Computed values

With r2SCAN+D3(BJ)-ATM, we obtain for a neutral Sc vacancy in Sc6ReO12 (R-3) (38-atom cell) a total magnetic moment per cell of 1 μ_B and a maximum atom-resolved spin moment of 0.694 μ_B.
With MS-B86bl, we obtain for a neutral vacant oxygen site (VO) (6-fold site) in Ba3SrFe2O9 (P-3m1) (45-atom supercell) (remark: not the ground state) a total magnetic moment per cell of 16 μ_B and a maximum atom-resolved spin moment of 2.260 μ_B.
Calculations on a neutral vacant zinc site (VZn) (next to 3 S and 1 Se) in CdZn3S3Se (Pma2) (32-atom supercell) with DFT-PBEsol (remark: doubtful: the moment doesn't fit the electron count, so bands are partly filled on this k-mesh) yield a total magnetic moment per cell of 0.873 μ_B and a maximum atom-resolved spin moment of 0.138 μ_B.
With PBEsol+SOC, we obtain for a neutral vacant aluminum site (VAl) in YSc3Al2N6 (P2/m) (24-atom supercell) (remark: doubtful: the moment doesn't fit the electron count, so bands are partly filled on this k-mesh) a total magnetic moment per cell of 1.721 μ_B, a maximum atom-resolved spin moment of 0.323 μ_B and a magnitude of the largest atomic orbital magnetic moment of 0.001 μ_B.
With DFT-r2SCAN, we obtain for a neutral As vacancy (site 3 of 3) in In5AlAs6 (P31m) (36-atom cell) (remark: doubtful) a total magnetic moment per cell of 0.250 μ_B and a maximum atom-resolved spin moment of 0.020 μ_B.
With DFT-PBEsol, we obtain for a palladium dopant on a germanium site (PdGe) in orthorhombic CuGeO3 (Pd doping level: 25%) (remark: not the ground state) a total magnetic moment per cell of 0.000 μ_B and a maximum atom-resolved spin moment of 0.000 μ_B.
With vdW-DF-cx+U, we obtain for a gadolinium dopant on a scandium site (GdSc) in wolframite-type ScTaO4 (P2/c) (1 of 4 replaced) a total magnetic moment per cell of 7 μ_B and a maximum atom-resolved spin moment of 6.839 μ_B.
With N12, we obtain for a neutral vacant rubidium site (VRb) (site 2 of 3) in Rb3KCu2P2 (Pm) (32-atom supercell) (remark: doubtful) a total magnetic moment per cell of 0.000 μ_B and a maximum atom-resolved spin moment of 0.000 μ_B.
Calculations on a neutral Cu interstitial in K2CuPbN6O12 (Fmmm) (44-atom cell) with DFT-r2SCAN yield a total magnetic moment per cell of 1 μ_B.
Calculations on a hafnium dopant on a magnesium site (HfMg) in beta-NaFeO2-type MgSiN2 (1 of 8 replaced) with DFT (LDA) (remark: doubtful: the moment doesn't fit the electron count, so bands are partly filled on this k-mesh) yield a total magnetic moment per cell of 1.846 μ_B and a maximum atom-resolved spin moment of 0.842 μ_B.
Calculations on Ag substituting for Pt in MnPtGe (P-6m2) (1 in 12) with TASK (remark: doubtful) yield a total magnetic moment per cell of 49.12 μ_B.
Calculations on a phosphorus dopant on a sulfur site (PS) in LuSBr (Pmmn) (1 of 8 replaced) with r2SCAN+D3(BJ) yield a total magnetic moment per cell of 1 μ_B.
Calculations on Na substituting for Sn in SnS2 (I41/amd) (1 in 8) with DFT-r2SCAN (remark: doubtful: the k-mesh, or the interpolation on it, may be too coarse) yield a total magnetic moment per cell of 0.333 μ_B and a maximum atom-resolved spin moment of 0.084 μ_B.
With r2SCAN+rVV10, we obtain for a tellurium dopant on an iodine site (TeI) (site 2 of 3) in GeI2 (R-3m) (Te doping level: 16.7%) (remark: doubtful) a total magnetic moment per cell of 0.469 μ_B and a maximum atom-resolved spin moment of 0.119 μ_B.
With DFT-r2SCAN, we obtain for Hg substituting for Au in KAuSe (Cmcm) (1 in 8) a total magnetic moment per cell of 1 μ_B and a maximum atom-resolved spin moment of 0.213 μ_B.
Calculations on Cu substituting for Zn in RbNaZnS2 (C2/c) (1 in 6) with r2SCAN+D4 yield a total magnetic moment per cell of 1 μ_B and a maximum atom-resolved spin moment of 0.428 μ_B.
Calculations on a neutral vacant fluorine site (VF) in Cs2HfF4Cl2 (C2/m) (36-atom supercell) with DFT-PBEsol yield a total magnetic moment per cell of 1 μ_B.
Calculations on a neutral In interstitial in InAlS3 (P63/mmc) (30-atom cell) with DFT (LDA) (remark: doubtful) yield a total magnetic moment per cell of 0.010 μ_B and a maximum atom-resolved spin moment of 0.000 μ_B.
With r2SCAN+D3(BJ), we obtain for a neutral vacant oxygen site (VO) in Cs2IrPdO6 (P-3m1) (30-atom supercell) (remark: not the ground state) a total magnetic moment per cell of 7 μ_B and a maximum atom-resolved spin moment of 1.226 μ_B.
With B3PW91, we obtain for a neutral vacant chlorine site (VCl) in PdFeCl4 (I-4) (24-atom supercell) a total magnetic moment per cell of 17 μ_B and a maximum atom-resolved spin moment of 3.590 μ_B.
Calculations on a platinum dopant on a vanadium site (Pt_V) in Ca3V2O8 (C2/m) (1 of 8 replaced) with r2SCAN+rVV10 yield a total magnetic moment per cell of 3 μ_B and a maximum atom-resolved spin moment of 0.991 μ_B.
With PBEsol+D3(BJ), we obtain for Cl substituting for S (site 3 of 7) in P2S7 (P-1) (1 in 28) a total magnetic moment per cell of 1 μ_B and a maximum atom-resolved spin moment of 0.317 μ_B.
Calculations on a neutral vacant cadmium site (VCd) (site 2 of 4) in Cd4Hg3S6Se (R3m) (42-atom supercell) with DFT-r2SCAN (remark: doubtful: the moment doesn't fit the electron count, so bands are partly filled on this k-mesh) yield a total magnetic moment per cell of 1.17 μ_B and a maximum atom-resolved spin moment of 0.207 μ_B.
Calculations on a neutral vacant polonium site (VPo) in Fr2PoCl4Br2 (I4/mmm) (36-atom supercell) with DFT-PBEsol (remark: doubtful: the cell isn't fully relaxed) yield a total magnetic moment per cell of 1.999 μ_B and a maximum atom-resolved spin moment of 0.260 μ_B.
With DFT-HSE06, we obtain for a neutral ruthenium-on-aluminum antisite defect (RuAl) (8-fold site) in Ru2CoAl3 (P4/nmm) (24-atom supercell) (remark: doubtful) a total magnetic moment per cell of 4.959 μ_B.
Calculations on a strontium dopant on a potassium site (SrK) (9-fold site) in KInBr3 (P-3) (1 of 8 replaced) with DFT (LDA) (remark: doubtful: the moment doesn't fit the electron count, so bands are partly filled on this k-mesh) yield a total magnetic moment per cell of 0.775 μ_B and a maximum atom-resolved spin moment of 0.153 μ_B.
Calculations on a neutral vacant gallium site (VGa) in NaGaAs (C2/m) (36-atom supercell) with r2SCAN+D3(BJ) (remark: doubtful) yield a total magnetic moment per cell of 0.500 μ_B and a maximum atom-resolved spin moment of 0.101 μ_B.
Calculations on a nickel dopant on an iron site (NiFe) in epsilon-FeSi (P213) (1 of 16 replaced) with DFT-PBEsol yield a total magnetic moment per cell of 1.998 μ_B and a maximum atom-resolved spin moment of 0.316 μ_B.
Calculations on Ba substituting for Rb in RbNbOBr4 (C2) (1 in 4) with DFT (LDA) yield a total magnetic moment per cell of 0.957 μ_B and a maximum atom-resolved spin moment of 0.358 μ_B.
With DFT-PBEsol, we obtain for an iron dopant on a gallium site (FeGa) (site 1 of 2) in In2GaAs3 (R3) (1 of 4 replaced) (remark: doubtful: the moment doesn't fit the electron count, so bands are partly filled on this k-mesh) a total magnetic moment per cell of 4.481 μ_B and a maximum atom-resolved spin moment of 3.166 μ_B.
Calculations on a tantalum dopant on a calcium site (TaCa) (10-fold site) in Ca3SiO (Imma) (1 of 18 replaced) with GAM (remark: doubtful: the moment doesn't fit the electron count, so bands are partly filled on this k-mesh) yield a total magnetic moment per cell of 2.378 μ_B and a maximum atom-resolved spin moment of 1.215 μ_B.
Calculations on a phosphorus dopant on an oxygen site (PO) (3-fold site) in LiH3O2 (C2/m) (1 of 16 replaced) with DFT (LDA) yield a total magnetic moment per cell of 1 μ_B and a maximum atom-resolved spin moment of 0.081 μ_B.